Computed values

r2SCAN gives monoclinic NaFeSO4F (space group C2/c) a mean binding energy of the Na of 2.97 eV per atom, a swelling with the Na, against the emptied crystal of 10.4 %, a mean voltage for removing all the Na of 2.97 V and a mean voltage of taking out all its Na of 2.97 V.

r2SCAN gives monoclinic TiNiNa2O4 (space group P2/c) (element: Na) a mean binding energy of the Na of 3.33 eV per atom, a mean voltage for removing all the Na of 3.33 V, a swelling with the Na, against the emptied crystal of 27.4 %, an energy above rivals with all the Na removed of 166 meV per atom and a specific energy as a cathode for Na of 826 Wh/kg.

r2SCAN+rVV10 predicts that rhombohedral VZr2NaSe4 (space group R-3m) (element: Na) has a mean binding energy of the Na of 1.52 eV per atom, a mean voltage for removing all the Na of 1.52 V, a swelling with the Na, against the emptied crystal of 7.2 %, an energy above rivals with all the Na removed of 102 meV per atom and a mean binding energy of Na of 1.52 eV.

r2SCAN gives monoclinic Na2MnSO4F2 (space group C2/m) (element: Na) a mean binding energy of the Na of 3.88 eV per atom, a mean voltage for removing all the Na of 3.88 V, a swelling with the Na, against the emptied crystal of 24.3 %, an energy above rivals with all the Na removed of 10 meV per atom and a specific energy as a cathode for Na of 886 Wh/kg.

r2SCAN+U gives triclinic Na2Mn2As3O11 (space group P1) (element: Na) a mean binding energy of the Na of 3.72 eV per atom, a mean voltage for removing all the Na of 3.72 V, a swelling with the Na, against the emptied crystal of 20.6 %, an energy above rivals with all the Na removed of 50 meV per atom and a mean voltage of taking out all its Na of 3.72 V.